Computed values

HfSiO4 (I41md) | PBEsol (remark: doubtful: the cell and its end members may not have kept one structure) | excess enthalpy over a mechanical mixture of P42/mnm SiO2 and P42/mnm HfO2: 158.8 meV per atom
Hf3SiO8 (Immm) | MACE-MPA-0 (machine-learned potential) | excess enthalpy over a mechanical mixture of P42/mnm SiO2 and P42/mnm HfO2: 108.3 meV per atom